DFT results

2H-Si(10-11) surface, d_slab = 4.4 Å, hydrogen termination by r2SCAN meta-GGA => ionization potential 5.26 eV
Cs2Se4TlV(100) surface [I-42m], 12.7 Å thick layer by r2SCAN meta-GGA => ionization potential 5.41 eV